Calculations on MnRb2CsO4 (I-42m) with r²SCAN+U yield a magnetic moment of 0.00 μ_B/atom. With DFT (r2SCAN), we obtain for Ga2Zn2Au7 (Imm2) an avg. Im ε_inter for λ from 800 to 2500 nm of 48. Calculations on PbTl3Cs3Br8 (R-3m) with r²SCAN+rVV10 yield an electron effective mass of 0.53 m₀. Calculations on Ga4Ni9Mn3 (Pm-3m) with r²SCAN + spin-orbit coupling yield an orbital moment per Mn atom (M ∥ a) of 0.011 Bohr magnetons. Calculations on Al8Fe2La (Pbam) with DFT (r2SCAN) (remark: metallic, and in good metals electrons carry most of the heat) yield a bulk-to-shear modulus ratio of 1.26, a longitudinal speed of sound of 6.84 km s⁻¹, a shear-wave speed cs of 4.24 km s⁻¹, a Debye velocity of 4.68 km s⁻¹, a θ_Debye of 546 K and a minimum lattice thermal conductivity κ_min of 1.3 W/m·K. With DFT (r2SCAN), we obtain for Y4Ba3O9 (R32) an electron effective mass of 1.10 m₀. Calculations on Ni5CaSi2 (Immm) with DFT (r2SCAN) (remark: metallic, and in good metals electrons carry most of the heat) yield a bulk-to-shear modulus ratio of 1.86, a longitudinal speed of sound of 6.17 km s⁻¹, a shear-wave speed cs of 3.45 km s⁻¹, a Debye velocity of 3.84 km s⁻¹, a θ_Debye of 483 K and a minimum lattice thermal conductivity κ_min of 1.3 W/m·K. Calculations on Co2NbSn (Fm-3m) with DFT (r2SCAN) yield a magnetic moment of 0.75 μ_B/atom. Experiment gives Co2NbSn (Fm-3m) a saturation moment per atom of 0.13 μB (L2_1). Calculations on C11H12OS2 (P-1) with r²SCAN + spin-orbit coupling yield a spin splitting ΔEVB of 0.00 meV, a linear spin-splitting coefficient for holes of 0.00 eV Å, a conduction-band spin splitting of 0.00 meV and a linear spin-splitting coefficient of the conduction band of 0.00 eV Å. With DFT (r2SCAN), we obtain for MnNa3As2 (Ibam) a resistivity–mean free path product along the worst axis of 133 ×10⁻¹⁶ Ω m² and a degree of spin polarization of the current of 100 %. With r²SCAN+U shifted to the HSE06 gap, we obtain for UTl2I2Br4 (C2/m) a long-wavelength index of refraction of 2.00, an ion-clamped dielectric constant of 4.00, an optical constant n at 589 nm of 2.07, an optical birefringence (λ → ∞) of 0.030, a birefringence at 589 nm of 0.034 and a Vd of 18. With r²SCAN+U shifted to the HSE06 gap, we obtain for NaAc2WO6 (R-3) a long-wavelength index of refraction of 2.17, an ion-clamped dielectric constant of 4.69, an optical constant n at 589 nm of 1.98, an optical birefringence (λ → ∞) of 0.018, a birefringence at 589 nm of 0.064 and an energy at which direct absorption first reaches 1 per micrometre of 1.83 eV. With DFT (r2SCAN), we obtain for AlCr4Nb (F-43m) a ħω_p (intraband, unscreened) of 3.86 eV, an energy of the lowest plasmon mode of 20.35 eV, a −ε1/ε2 at 633 nm of 0.15, a total solar absorptance of an opaque surface of 35 %, a luminous transmittance T_lum for a 10 nm thin film of 11 % and an avg. Im ε_inter for λ from 800 to 2500 nm of 53. With r²SCAN+U, we obtain for RuMnBa2O6 (C2/m) an electron effective mass of 2.90 m₀. Calculations on CdAu3 (Pm-3m) with DFT (r2SCAN) yield an interband imaginary permittivity ε″ at 0.5 eV of 32, an interband imaginary permittivity ε″ at 0.75 eV of 8.6, an interband imaginary permittivity ε″ at 1 eV of 4.1, an interband imaginary permittivity ε″ at 1.25 eV of 2.5, an interband imaginary permittivity ε″ at 1.5 eV of 1.8 and an interband imaginary permittivity ε″ at 2 eV of 4.4. Calculations on Ni3Pd2In8 (Cmmm) with DFT (r2SCAN) yield an occupation n_3d per Ni atom of 9.0, an occupied Ni 3d band centre relative to EF of -1.78 eV, an occupation n_4d per Pd atom of 9.3, an occupied Pd 4d band centre relative to EF of -3.60 eV, an occupation n_5s per In atom of 1.1 and an occupied In 5s band centre relative to EF of -6.10 eV. With DFT (r2SCAN), we obtain for RhLaF7 (P2_1/c) a rate of change of the band gap with pressure of -19.9 meV/GPa, a calculated band gap volume deformation potential of 0.70 eV, a calculated volume deformation potential of the minimum direct band gap of 0.72 eV, a normalized volume derivative of the magnetic moment, (V/M)(dM/dV) of 0.04 and a K of 35.2 GPa. Calculations on TiNbPt2 (P4/mmm) with DFT (r2SCAN) yield a normalized volume derivative of the magnetic moment, (V/M)(dM/dV) of 0.85 and a K of 228 GPa. With DFT (r2SCAN), we obtain for Sr2Pt2Cu (Immm) a Sr-site Vzz of 5.76 ×10²¹ V/m², a strontium electric field gradient (EFG) asymmetry parameter of 0.98, a magnitude of e²qQ/h at the Sr site of 42.5 MHz, a maximum strontium nuclear quadrupole resonance (NQR) frequency of 6.49 MHz, a Cu-site Vzz of 5.81 ×10²¹ V/m² and a copper electric field gradient (EFG) asymmetry parameter of 0.74. With DFT (r2SCAN), we obtain for RaSrBiCmO6 (P-1) a mean atoms-in-molecules (AIM) charge on Ra of 1.61 e, a mean atoms-in-molecules (AIM) charge on Sr of 1.64 e, a mean atoms-in-molecules (AIM) charge on Bi of 2.52 e, an average Bader charge of Cm of 2.10 e and a mean atoms-in-molecules (AIM) charge on O of -1.31 e. Calculations on β-quartz beryllium fluoride with DFT (r2SCAN) yield a mn* parallel to the (001) plane of 0.68 m₀ and an effective electron mass in the c direction of 0.67 m₀. With hybrid DFT (HSE06), we obtain for BaMo2P4O14 (C2/c) a calculated energy band gap of 3.88 eV. With DFT (r2SCAN), we obtain for Bi2TiO5 (C2/c) an effective mass mn* for electrons 6° away from [10−1] of 0.80 m₀, an effective mass mn* for electrons 15° away from [101] of 1.2 m₀ and an electron effective mass along the b axis of 1.5 m₀. Calculations on Sc6BiTe5 (C2/m) with r²SCAN+rVV10 yield a B0 of 69 GPa.